Crystal; Symmetry; Case; Method; Si Bader charge q (ground state) [e]; Si Bader charge variation ΔQ with respect to the perfect lattice [e]
α-quartz SiO2; P3_221; complex formed by fluorine substituting for oxygen and sulfur substituting for oxygen, charge -1, atom: Si with 2 O at 1.66 to 1.67 Å, 1 F at 1.68 Å, 1 S at 2.30 Å and 1 Si at 2.39 Å, 1.1 Å from the defect; DFT (r2SCAN); 2.62; -0.61